Crystal & Case & Functional & Remark & log10[k(250 °C)/s⁻¹] for the adsorbed precursor state reacting \\
\hline
bare Cu(111) & reaction [C4H9S]* + Ru(acac)2(CO)2 → acac* + [C4H9S]Ru(acac)(CO)2 (Ru(acac)2(CO)2 = bis(acetylacetonato)dicarbonylruthenium) at a full inhibitor layer of butanethiol (bound by BuSH → C4H9S* + ½ H2; 6.1 per nm²), 1.48 nm² cell, gas at 10 Pa & transition-state theory on optB88-vdW//r²SCAN+rVV10 & not checked against measurements; a structure isn't fully relaxed; a surface atom is drawn up, over an unknown barrier; an inhibitor lifts off the surface, over an unknown barrier; from a constrained structure, not a true saddle; with estimated vibrations & -23.5 \\
OH-terminated amorphous HfO2 (6.7 OH nm⁻²) & reaction O-H* + Hf(MeCp)2Me(OMe) → O-Hf(MeCp)2(OMe)* + CH4 (Hf(MeCp)2Me(OMe) = methoxo(methyl)bis(methylcyclopentadienyl)hafnium) at a full inhibitor layer of ethanol (bound by EtOH + OH* → C2H5O* + H2O; 5.9 per nm²), 1.19 nm² supercell, gas pressure 10 Pa & transition-state theory on optB88-vdW//r²SCAN+rVV10 & not checked against measurements; a higher saddle may lie on the way; a surface atom is drawn up, over an unknown barrier; an unconfirmed saddle; one patch of a glass that a learned potential made; with estimated vibrations & -21.3 \\